Simulation summary

La2YSb3O8I2 (I4mm) / SevenNet-l3i5 (machine-learned potential) / average volume per atom: 19.2 Å3/atom